Computed values

* amorphous In₂O₃ (a-In₂O₃), O atom (bonded to 3 In; 1.83 Å from the defect) at interstitial H (charge +1; as a hydroxyl; nearest metals In at 2.5 Å, In at 2.6 Å, In at 2.7 Å, In at 2.8 Å and In at 3.0 Å): LAK on r²SCAN geometries (remark: such values missed their lab check; a learned potential made the glass) ¹⁷O quadrupole coupling constant (C_Q) 3.34 MHz
* amorphous 1:1:4 indium-gallium-zinc oxide, O atom (of a hydroxyl; neighbours Zn at 2.04 Å (which has 5 O), Zn at 2.04 Å (4 O), Zn at 2.09 Å (4 O); H at 1.002 Å; 1.0 Å from the defect) at interstitial H (charge -1; as a hydroxyl; nearest metals Zn at 2.3 Å, Zn at 2.5 Å, Zn at 2.5 Å, Zn at 2.6 Å and Ga at 2.9 Å): DFT (r2SCAN) (remark: such values missed their lab check; a learned potential made the glass; it may ionize in a larger cell; metals trap two of the electrons, and in HSE06 such forms are almost never as stable as charge +1; includes a lasting rearrangement of the glass; the sign means little, as η is near 1) ¹⁷O quadrupole coupling constant (C_Q) 3.78 MHz, EFG asymmetry parameter η 0.92
* amorphous Ga-Zn oxide (Ga:Zn = 1:2), O atom (of a hydroxyl; neighbours Zn at 1.93 Å (which has 4 O), Zn at 1.97 Å (3 O); H at 0.971 Å; 0.97 Å from the defect) at interstitial H (charge -1; as a hydroxyl; nearest metals Zn at 2.4 Å, Zn at 2.5 Å, Zn at 2.6 Å, Zn at 2.6 Å and Ga at 3.2 Å): HSE06 on r²SCAN geometries (remark: such values missed their lab check; a learned potential made the glass; metals trap two of the electrons, and in HSE06 such forms are almost never as stable as charge +1; includes a lasting rearrangement of the glass) ¹⁷O quadrupole coupling constant (C_Q) -6.76 MHz, EFG asymmetry parameter η 0.36
* amorphous oxide of In and Ga in the atomic ratio 1:5, O atom (bonded to 3 Ga; 2.50 Å from the defect) at interstitial H (charge -1; as H on metal; nearest metals Ga at 1.5 Å, Ga at 2.3 Å, Ga at 2.9 Å, Ga at 3.3 Å and In at 3.4 Å): DFT (r2SCAN) (remark: such values missed their lab check; a learned potential made the glass; usually not the lowest form at this charge) ¹⁷O quadrupole coupling constant (C_Q) 5.87 MHz, EFG asymmetry parameter η 0.74
* amorphous 1:4:1 indium-gallium-zinc oxide, O atom (bonded to 1 In and 2 Ga; 3.08 Å from the defect) at an O vacancy holding one H (charge -1; as H on metal; the missing O was bonded to 3 Ga and 1 Zn; nearest metals Ga at 1.5 Å, Ga at 1.8 Å, Zn at 2.2 Å, Ga at 2.4 Å and Zn at 3.4 Å): HSE06 on r²SCAN geometries (remark: such values missed their lab check; a learned potential made the glass; it may ionize in a larger cell; metals trap two of the electrons, and in HSE06 such forms are almost never as stable as charge +1) ¹⁷O quadrupole coupling constant (C_Q) 5.49 MHz
* amorphous oxide of In and Ga in the atomic ratio 1:2, O atom (bonded to 3 Ga; 3.77 Å from the defect) at an O vacancy holding one H (charge -1; as H on metal; the missing O was bonded to 2 In and 1 Ga; nearest metals In at 1.9 Å, In at 1.9 Å, Ga at 1.9 Å, In at 3.3 Å and Ga at 3.5 Å): LAK on r²SCAN geometries (remark: such values missed their lab check; a learned potential made the glass; metals trap two of the electrons, and in HSE06 such forms are almost never as stable as charge +1) ¹⁷O quadrupole coupling constant (C_Q) 5.49 MHz
* amorphous 2:1:2 indium-gallium-zinc oxide, O atom (bonded to 1 In and 3 Zn; 3.51 Å from the defect) at interstitial H (charge -1; as a hydroxyl; nearest metals Zn at 2.4 Å, Zn at 2.5 Å, In at 2.7 Å, In at 2.9 Å and In at 3.0 Å): DFT (r2SCAN) (remark: such values missed their lab check; a learned potential made the glass; it may ionize in a larger cell; metals trap two of the electrons, and in HSE06 such forms are almost never as stable as charge +1; includes a lasting rearrangement of the glass) ¹⁷O quadrupole coupling constant (C_Q) 2.82 MHz, EFG asymmetry parameter η 0.63
* amorphous oxide of In and Zn in the atomic ratio 1:5, O atom (bonded to 2 In and 2 Zn at 1.98 to 2.16 Å), quenched structure 6, no defects: HSE06 on r²SCAN geometries (remark: such values missed their lab check; a learned potential made the glass) ¹⁷O quadrupole coupling constant (C_Q) 4.68 MHz